Calculated properties

- product-side complex in the gas-phase protolytic ligand exchange PtCl2(CO)2 + HCOOH → Pt(HCOO)Cl(CO)2 + HCl, singlet: PW6B95-D3(BJ)//ωB97X-D3(BJ) (remark: not checked against measurements) enthalpy at 298 K relative to the separated reactants 16.2 kJ/mol
- α-AlF3 (11-20), top Al atom (originally bonded to 5 F) carrying 1 CH3 (the surface has 1 F fewer), 1.39 nm² cell: r2SCAN+rVV10 Bader charge of the Al atom 2.56 e, total Bader charge of the ligands -0.72 e, outward displacement of the Al atom 0.09 Å, length of the Al atom's shortest bond to the surface 1.79 Å, number of the Al atom's remaining bonds to the surface 4
- dissociative electron capture by gaseous GeOBr to give GeO⁻ and atomic bromine: r2SCAN-D4//ωB97X-D3(BJ) (remark: not checked against measurements) thermochemical threshold energy at 0 K 0.83 eV
- Ti adatom on freestanding monolayer 1T-ZrS2: dielectric-dependent range-separated hybrid r2SCAN (remark: such values missed their lab check) transition level above valence band (0/-1) 2.31 eV, transition level below conduction band (0/-1) 0.55 eV, transition level relative to the vacuum level (0/-1) -5.20 eV, transition level above valence band (-1/-2) 2.58 eV, transition level below conduction band (-1/-2) 0.28 eV, transition level relative to the vacuum level (-1/-2) -4.93 eV
- an isolated pair of neutral F and S atoms, lowest electronic state found: scalar-relativistic r2SCAN highest occupied orbital energy (0.35 Å apart) -4.19 eV, highest occupied orbital energy (0.4 Å apart) -4.12 eV, highest occupied orbital energy (0.45 Å apart) -4.09 eV, highest occupied orbital energy (0.5 Å apart) -4.35 eV, highest occupied orbital energy (0.6 Å apart) -4.83 eV, highest occupied orbital energy (0.7 Å apart) -3.75 eV
- pair of neutral Sn and Te atoms in vacuum, lowest electronic state found, relative to the separate atoms: scalar-relativistic r2SCAN (remark: not checked against measurements) interaction energy (1.4 Å apart) 53.27 eV, interaction energy (1.5 Å apart) 34.86 eV, interaction energy (1.6 Å apart) 22.32 eV, interaction energy (1.8 Å apart) 7.564 eV, interaction energy (2 Å apart) 0.446 eV, interaction energy (2.2 Å apart) -2.761 eV
- gaseous Pt(CO)3(NH3)⁻, doublet, in loosely held pieces, anion of: amminetricarbonylplatinum: ωB97X-D3(BJ) shortest Pt-C distance 1.907 Å, Pt-N distance 3.805 Å
- a-HfO2 with OH coverage of 6.7 nm⁻², F atom (bonded to Mo; one of 5 alike) of intact adsorbed MoF6, coverage 0.84 per nm²: r2SCAN ΔSCF on r2SCAN+rVV10 geometries (remark: not checked against measurements; one small patch, and a learned potential made the glass; partly dissociated, with a bond stretched by over 18%; a bond of the surface opens) core-level F 1s binding-energy shift (relative to F bonded to Mo in gaseous MoF6) -3.80 eV, initial-state part of the F 1s shift (relative to F bonded to Mo in gaseous MoF6) -2.75 eV, final-state (screening) part of the F 1s shift (relative to F bonded to Mo in gaseous MoF6) -1.05 eV
- the gas-phase dissociative ionization e⁻ + TiCl3(NHMe) → TiCl2(NHMe)⁺ + Cl + 2 e⁻: r2SCAN-D4//ωB97X-D3(BJ) (remark: not checked against measurements) thermochemical threshold energy at 0 K 11.89 eV
- amorphous SiO2 with 4.1 OH per nm², etch step (*O)3SiF + H2O(g) → (*O)2SiF(OH) + *OH (H2O breaking the Si-O back bond), at a site where one Si atom starts bonded to F at 1.59, O at 1.60, O at 1.63, O at 1.63 Å, 1.45 nm² cell: transition-state theory on HSE06-D3(BJ)//r2SCAN+rVV10 (remark: r2SCAN+rVV10 missed its lab check on barriers; one patch of a glass that a learned potential made; one site of one small amorphous model; the reference surface relaxed to a lower form; the surface is metastable, as it has a lower form) log10 of the rate of crossing the barrier in s⁻¹ (from the gas at 1 Torr, per free site, 250 °C) -6.3, log10 of the rate of crossing the barrier in s⁻¹ (from the gas at 1 Torr, per free site, 600 °C) -3.2, log10 of the rate constant of crossing the barrier in s⁻¹ (from the adsorbed state, 25 °C) -12.4, log10 of the rate constant of crossing the barrier in s⁻¹ (from the adsorbed state, 250 °C) -2.1, log10 of the rate constant of crossing the barrier in s⁻¹ (from the adsorbed state, 600 °C) 3.4
- reaction Si2H6* → SiH3SiH2* + H* on Si-terminated CoSi2(111) precovered with 6.3 CH2CHCH2 per nm², 1.12 nm² cell: r2SCAN+rVV10//rev-vdW-DF2 (remark: not checked against measurements; the surface itself rearranges; the layer rearranges into a higher form than its reference, and a lower one may exist; the search may have missed a lower arrangement of the layer) reaction energy (each species adsorbed separately) 0.70 eV
- H-terminated 4H-SiC(0001) with bilayer steps, reaction SiH2Cl2(g) + H* → SiH2Cl* + HCl(g) (exchange with a surface group; the two bonds swap partners) at a surface C atom at a step's edge, 2.62 nm² cell: r2SCAN+rVV10 (remark: not checked against measurements) adsorption energy before reaction (negative if bound) -0.30 eV, reaction energy (from the separated reactants to the separated products) 1.21 eV, reaction energy (from the separated reactants to the adsorbed products, before desorption) 1.03 eV, desorption energy of the gaseous product 0.18 eV
- hydroxylated bixbyite In2O3(111), with 3.4 bridging OH per nm², reaction O-H* + GaEt3 → O-GaEt2* + C2H6 (first ligand exchange), 1.78 nm² cell: r2SCAN+rVV10 Bader charge of the reacting O atom at the transition state -1.26 e, Bader charge of the reacting H atom at the transition state 0.42 e, Bader charge of the reacting Ga atom at the transition state 1.43 e, Bader charge of the reacting C atom at the transition state -0.38 e
- aqueous species Si(OH)3–NHBH2, before any attack on the bond shown by the dash: ωB97M-V/SMD//B3LYP-D4 Si-N Wiberg bond order (bond to the leaving group) 0.69, intrinsic atomic orbital charge on the central Si 1.93 e, intrinsic atomic orbital charge on the leaving N -0.98 e, HOMO energy -10.914 eV, LUMO energy (may be a diffuse state) 0.656 eV
- H at an interstitial site in a-InGaZnO4, 168-atom sample no. 4: DD-PBE0 (remark: a learned potential made the glass; not checked against measurements) transition level below conduction band (+1/-1, between each charge's most stable site, counting only the hydride at -1) -0.50 eV, transition level below conduction band (+1/-1, between each charge's most stable site) -0.24 eV
- clean TiN(100), C atom (bonded to 2 H, C and Al; one of 2 alike) of intact adsorbed AlEt3, coverage 0.86 per nm²: r2SCAN on r2SCAN+rVV10 geometries Bader charge of C (ground state) -0.67 e, range of the initial-state C 1s shifts over the like atoms (highest less lowest) 0.11 eV
- LiF(100) slab, reaction Li* + F* + SiBr4(g) → Li vacancy + LiBr(g) + SiFBr3(g) at a top Li atom (originally bonded to 5 F), 1.18 nm² cell: RPBE//r2SCAN+rVV10 (remark: r2SCAN+rVV10 missed its lab check on which materials etch) overall reaction energy per atom removed 2.37 eV
- gaseous Se(vinyl)⁺, singlet, rearranged, cation of: vinylselenium: B2GP-PLYP-D3(BJ)//ωB97X-D3(BJ) (remark: a ground state's spin is unsure) electronic energy of the triplet relative to the singlet 0.18 eV
- CH3CCHCH adsorbed on Si-terminated PtSi(011) (axes b < a < c): optB88-vdW//rev-vdW-DF2 (remark: the same calculation in rev-vdW-DF2 missed its lab check) formation energy (against CH4(g) and H2(g)) 3.30 eV
- Si(100)-(2×1), with one Cl on each dimer atom, reaction BuSH → SBu* + H* (by S-H scission, opening one of the surface's Si-Si bonds; BuSH = butanethiol), 1.18 nm² cell, gas at 10 Pa: transition-state theory on optB88-vdW//r2SCAN+rVV10 (remark: r2SCAN+rVV10 missed its lab check on sticking probabilities; with estimated vibrations) log10 of the rate constant of the reaction from the adsorbed state in s⁻¹ (250 °C) -3.1
- Si32P4O74 supercell representing PSG with Si/P = 8, reaction Si-O + NH3 → Si-NH2 + H-O of one molecule with one Si-O bond, lowest found in a search over such bonds: rev-vdW-DF2 on r2SCAN+rVV10 geometries (remark: barely checked against measurements; the glass is a bond-switching model; probably about 0.2 eV too low, to judge by coupled cluster on molecules; a higher saddle may lie on the way) transition-state energy (relative to the free gas and the empty glass) 0.43 eV
- Hf0.5Zr0.5O2 (polar orthorhombic Pca2₁) doped with Yb on 18.8% of the cation sublattice and charge-balanced by vacancies on 4.69% of O sites, stress-free, one quasi-random Hf13Zr13Yb6O61 cell, uniform polarization reversal through the tetragonal structure: r2SCAN+rVV10 (remark: not checked against measurements; the polar phase is strongly distorted; the tetragonal structure is distorted; the reversed state isn't stable) barrier to reach the tetragonal phase 14.1 meV per formula unit
- rock salt Al0.75Sc0.25N with Hf on 12.5% of the cation sites and compensating vacancies on 4.17% of the cation sites, stress-free, one quasi-random Al28Sc12Hf6N48 cell: r2SCAN+rVV10 effective coordination number of N 5.5, mean bond length of N 2.102 Å
- HCO(ads) → CO(ads) + H(ads) on IrAl(110) with mixed Al/Ir termination: r2SCAN+rVV10//rev-vdW-DF2 (remark: the same calculation in rev-vdW-DF2 missed its lab check) activation barrier from the adsorbed reactant 0.89 eV